Computed values

Compound  Space group  Theory  Frequency of the lowest Γ-point optical mode (negative values denote imaginary frequencies) [cm-1]
SnTe2  P-3m1  DFT (PBEsol)  104.9